Formula  Case  Functional  Remark  Core-level W 4f7/2 binding energy (from the Fermi level, calibrated to one measured line) [eV]  Core-level W 4f7/2 binding-energy shift (relative to the substrate's own line) [eV]
uncovered (110) face of tungsten  surface W atom (bonded to 10 W, and to O of the adsorbate; 0.1 Å above the adsorbate-free surface's top heavy atom; one of 2 alike) beside intact adsorbed hexafluoroacetylacetone (enol), adsorbed at a surface density of 0.88 × 10¹⁴ per cm²  RPBE ΔSCF on r2SCAN+rVV10 geometries  its lab check passed, but had no case like this  31.39  0.00